Y2MgPd2 in P4/mbm was studied in r2SCAN, where its width of hyperbolic range equals 0.00 eV and its mean interband ε2 from 800 to 2500 nm equals 42.
Within r2SCAN, chalcopyrite silver selenogallate is found to have a mean Bader charge (Ag) of 0.35 e, a mean Bader charge (Ga) of 1.09 e and a mean Bader charge (Se) of -0.72 e.